First-principles data

DD-PBE0 on HSE06 geometries run on rutile germania, silver-for-germanium substitution (Ag_Ge), charge -1, spin 1, about D2h symmetry, nucleus: Ge with 6 O at 1.82 to 1.92 Å, 3.46 Å from the atom with the most spin, mean of 4 alike (remark: the isotropic part lacks core polarization) finished: isotropic hyperfine coupling A_iso of the ⁷³Ge nucleus = -0.83 MHz, ⁷³Ge axial hyperfine parameter b (defined by A∥ = a + 2b) = -0.19 MHz
HSE06 hybrid DFT run on germanium (Ge), gallium–vacancy complex (Ga_Ge–V_Ge), at the measured lattice, charge -2, spin 1/2, about Cs symmetry, nucleus: Ge with 4 Ge at 2.45 to 2.52 Å, 2.52 Å from the atom with the most spin, mean of 2 alike (remark: probably depends on the cell's size; sensitive to the k-mesh; rough, as it's sensitive to the k-mesh; the isotropic part lacks core polarization) finished: isotropic hyperfine coupling A_iso of the ⁷³Ge nucleus = -19.7 MHz, ⁷³Ge axial hyperfine parameter b (defined by A∥ = a + 2b) = -3.44 MHz
DD-PBE0 on HSE06 geometries run on aluminum nitride (AlN), germanium–vacancy complex (Ge_Al–V_Al), charge 0, spin 1, about C1 symmetry, nucleus: Ge with 4 N at 1.79 to 1.90 Å, part of the defect, 3.75 Å from the atom with the most spin (remark: the isotropic part lacks core polarization) finished: isotropic hyperfine coupling A_iso of the ⁷³Ge nucleus = 0.33 MHz, ⁷³Ge axial hyperfine parameter b (defined by A∥ = a + 2b) = 0.03 MHz
HSE06 hybrid DFT run on zinc-blende Si0.5Ge0.5, vanadium interstitial defect, an ordered alloy, charge 0, spin 1/2, about C3v symmetry, nucleus: Ge with 4 Si at 2.40 to 2.48 Å and 1 V at 2.78 Å, 2.78 Å from the atom with the most spin, mean of 3 alike (remark: the ground state is unsure; the isotropic part lacks core polarization) finished: isotropic hyperfine coupling A_iso of the ⁷³Ge nucleus = -1.31 MHz, ⁷³Ge axial hyperfine parameter b (defined by A∥ = a + 2b) = -2.77 MHz